Simulation summary

amorphous SiO2 with 4.1 OH per nm², band of the O-C stretch of CH3 bonded to O (mixed with the Si-O stretch of O bonded to C and Si; 3 modes per cell) at the reacting site after the step O-H* + Si(nPr)(OMe)3 → O-Si(OMe)3* + C3H8, 1.5 nm² cell | PBEsol (remark: one small patch, and a learned potential made the glass; the product may have lower forms) | average interatomic distance in the bonds that stretch: 1.431 Å
β-Si₃N₄(0001) with 6.0 OH/nm² and 6.0 NH/nm², band of the N-H stretch of weakly hydrogen-bonded NH bonded to two Si (one mode per cell) at the reacting site after the step O-H* + HfCl4 → O-HfCl3* + HCl, computational cell 1.5 nm² in area | r2SCAN+rVV10 (remark: the product may have lower forms) | average interatomic distance in the bonds that stretch: 1.017 Å | longitudinal interatomic force constant (Cartesian IFC) of the bond: 40.0 eV/Å² | d(H···O): 2.39 Å
hydroxylated α-Al₂O₃(0001) surface with 15.3 bridging OH groups per nm², band of the Si-O stretch of O bonded to two Al and Si (one mode per cell) at the reacting site after the step O-H* + SiMe2(NMe2)2 → O-SiMe2(NMe2)* + HNMe2, computational cell 1.4 nm² in area | rev-vdW-DF2 (remark: the product may have lower forms) | average interatomic distance in the bonds that stretch: 1.657 Å